Simulation summary

* GeSiCSn (Cm), +1.5% biaxial strain in the (001) plane: LDA density of states within about 0.2 eV of the Fermi level 0.043 states/eV per atom, energy relative to the unstrained cell 4.644 meV/atom, mean in-plane stress, positive in tension 2.776 GPa